First-principles data

Calculations on ordered In₀.₈Al₀.₂As(0 1 0) surface [#8] (4.3 Å film) with PBE yield an ionization energy of 5.2 eV.